Calculated properties

BrClGe4P2, two-dimensional (2D) nanosheet, uniaxial strain εyy = +3%, y in-plane and ⊥ shortest lattice vector
functional: PBEsol
remark: doubtful
hole mass (harmonic mean over directions): 2.385 m_e

hexagonal BN3Sc2 (P63mc)
functional: PBEsol
hole mass (harmonic mean over directions): 2.475 m_e

tetragonal Ba2O9PbTi3 (P4/mmm)
functional: LDA
remark: doubtful
hole mass (harmonic mean over directions): 1.545 m_e

trigonal ordered ZnS0.625Se0.375 (P3m1), uniaxial strain ∥ [1-100]: -1%
functional: GLLB-SC
hole mass (harmonic mean over directions): 0.490 m_e

BaBiS2F (P4/nmm)
functional: r2SCAN
hole mass (harmonic mean over directions): 0.648 m_e

trigonal ordered Cd0.5Hg0.5Te (P3m1)
functional: r2SCAN
remark: doubtful: the gap is so narrow that the bands may be inverted
hole mass (harmonic mean over directions): 0.087 m_e

rhombohedral Hf3SSe5 (R3), +0.5% isotropic strain within the (0001) plane
functional: optB88-vdW
hole mass (harmonic mean over directions): 0.606 m_e
energy relative to the unstrained cell: 0.560 meV/atom
mean in-plane stress, positive in tension: 0.704 GPa

monoclinic Bi2Ge2Te5 (Cm), +2% equibiaxial strain in (010), other strain components zero
functional: PBEsol
hole mass (harmonic mean over directions): 0.224 m_e
energy relative to the unstrained cell: 5.380 meV/atom
mean in-plane stress, positive in tension: 1.344 GPa